| Crystal | Space group | Theory | DD-r²SCANH Eg(min. direct) − Eg(fundamental) [eV] |
|---|---|---|---|
| Be1 Cd1 Te2 | I4̄2d, no. 122 | DD-r²SCANH with spin-orbit coupling | 0.02 |
| Ag1 Al1 Se4 Zn2 | I4̄2m, no. 121 | DD-r²SCANH with spin-orbit coupling | 0.00 |